Calculated properties

- tetragonal Ta2B (101) on an orthorhombic ScAlO3 (110) substrate: r2SCAN+rVV10 shortest nearest-neighbor distance across the interface 2.05 Å, interface dipole barrier -0.276 eV
- hexagonal TaB2 (0001) on a tetragonal CaMoO4 (101) substrate: r2SCAN+rVV10 shortest nearest-neighbor distance across the interface 1.94 Å, interface dipole barrier 2.30 eV
- monolayer HfSe2 on WSi2(110): r2SCAN+rVV10 energy per unit area to separate the interface into unrelaxed slabs 0.760 J/m2, height of the monolayer above the substrate surface 2.80 Å, contact work function 4.28 eV, E_vac(with sheet) − E_vac(without sheet) 0.554 eV
- tetragonal BaTe2 (112) on a SiO2 (100) (P41212) substrate: r2SCAN+rVV10 shortest nearest-neighbor distance across the interface 2.51 Å
- monoclinic HfS3 (001)/tetragonal ZrO2 (100) interface: r2SCAN+rVV10 with HSE06 band edges valence band offset of HfS3 with respect to ZrO2 -0.150 eV, conduction band offset of HfS3 with respect to ZrO2 -3.90 eV
- hexagonal FeSn (0001) on a zinc-blende AlSb (111)B substrate: r2SCAN+rVV10 (remark: this method failed a lab check: work of separation) interfacial work of separation 1.68 J/m2
- Pnma Sr3GeO(100) on P42/nmc HfO2(100), fit 2: r2SCAN+rVV10 with HSE06 band edges valence band offset of Sr3GeO with respect to HfO2 4.71 eV, conduction band offset of Sr3GeO with respect to HfO2 -0.937 eV
- rhombohedral TlBiS2 (10-14) on a cubic BaSnO3 (110) substrate: r2SCAN+rVV10 interfacial work of separation 0.890 J/m2, shortest nearest-neighbor distance across the interface 2.17 Å, interface dipole barrier -0.137 eV
- cubic ScPt3 (100)/cubic RbI (100) interface: r2SCAN+rVV10 with HSE06 band edges (remark: this method failed a lab check: a barrier's change between two metals on one substrate) Schottky barrier height for electrons 1.77 eV, Schottky barrier height for holes 2.83 eV
- P4/nmm SrHBr(001) on P63/mmc WS2(0001): r2SCAN+rVV10 interfacial work of separation 0.216 J/m2, shortest nearest-neighbor distance across the interface 3.42 Å, interface dipole barrier 0.0515 eV
- rhombohedral KLuS2 (10-14)/cubic PbSe (110) interface, lattice match 2: r2SCAN+rVV10 with HSE06 band edges valence band offset of KLuS2 with respect to PbSe -1.27 eV, conduction band offset of KLuS2 with respect to PbSe 1.70 eV
- Fm-3m Ca(100) on Im-3m V(100): r2SCAN+rVV10 interfacial work of separation 1.47 J/m2, shortest nearest-neighbor distance across the interface 2.83 Å, contact potential difference V_CPD -1.01 eV
- P4/mmm FePt(100) on R-3m Bi2Te2S(0001): r2SCAN+rVV10 (remark: this method failed a lab check: work of separation) interfacial work of separation 1.57 J/m2
- hexagonal Nb3S4 (10-10)/trigonal CaMg2N2 (0001) interface: r2SCAN+rVV10 with HSE06 band edges (remark: this method failed a lab check: a barrier's change between two metals on one substrate) Schottky barrier height for electrons 1.43 eV, Schottky barrier height for holes 1.87 eV
- trigonal MgBe2N2 (0001) on a hexagonal WSe2 (0001) substrate: r2SCAN+rVV10 interfacial work of separation 0.397 J/m2, shortest nearest-neighbor distance across the interface 3.12 Å, interface dipole barrier -0.00140 eV
- cubic CaSe (100) on a cubic BaZrO3 (100) substrate: r2SCAN+rVV10 interfacial work of separation 1.35 J/m2, shortest nearest-neighbor distance across the interface 2.71 Å, interface dipole barrier 0.866 eV